{"compound": "V_O + 2 N (replacing 2 O beside the vacancy) near the a-InGaZnO4/a-SiO2 interface (model no. 2)", "system": "3.2 Å into the amorphous InGaZnO4 from interface 1", "method": "HSE06 hybrid DFT", "remark": "one site in one model; one charge is only metastable; involves a charge at which two N have bonded as N2 or its anion; the defect moves or rebonds away from this site; a nearby site is lower; a lower state of another sort isn't counted; includes a wider rearrangement of the stack; an unsure charge correction; this method missed its lab check", "Fermi level above the amorphous InGaZnO4 VBM at which charge states +6 and +5 have equal formation energy [eV]": 4.05}
{"compound": "an O vacancy near the interface of amorphous Al2O3 on amorphous InGaZnO4", "system": "2.5 Å into the amorphous InGaZnO4 from interface 2", "method": "TASK", "remark": "one site in one model; the glass itself may hold the carrier; the defect moves or rebonds away from this site; a lower state of another sort isn't counted; a lower structure may be missing; the same calculation in HSE06 missed its lab check", "Fermi level above the amorphous InGaZnO4 VBM at which charge states +2 and 0 have equal formation energy [eV]": 2.32}
{"compound": "extra O atom at an interstitial site near the amorphous HfO2/amorphous InGaZnO4 interface", "system": "5.5 Å into the amorphous HfO2 from interface 2, bonded to 2 Hf + 1 O at charge +2, bonded to 3 Hf at charge -2", "method": "r2SCAN meta-GGA", "remark": "one site in one model; a metastable level in HSE06; the glass itself may hold the carrier; the defect moves or rebonds away from this site; its depth differs with its charge; the same calculation in HSE06 missed its lab check", "Fermi level above the amorphous InGaZnO4 VBM at which charge states +2 and +1 have equal formation energy [eV]": 0.45, "Fermi level above the amorphous InGaZnO4 VBM at which charge states +1 and 0 have equal formation energy [eV]": 0.28, "Fermi level above the amorphous InGaZnO4 VBM at which charge states 0 and -1 have equal formation energy [eV]": 1.37}